We ran r2SCAN on Zr$_{3}$ZnO in Cmcm and found that its elastic modulus c$_{44}$ is 65.2 GPa, its elastic modulus c$_{55}$ is 91.9 GPa and its elastic modulus c$_{66}$ is 120 GPa.